DFT results

## ordered Mg0.25Cd0.75Te in Amm2
DFT-PBEsol results
formation energy: -0.5 eV atom⁻¹

## Sn2GeSe3 in P3m1, -1.6% (11-20) biaxial strain
MACE-MPA-0 (machine-learned potential) results
remark: without LO-TO splitting
maximum zone-center phonon frequency (no LO-TO splitting): 168 1/cm

## WNbSiP in Imm2
DFT-PBEsol results
bulk modulus B0: 215 GPa

## In3BN2P2 in Pm
DFT-r2SCAN results
In-site bond distance averaged over the first neighbor shell: 2.252 Å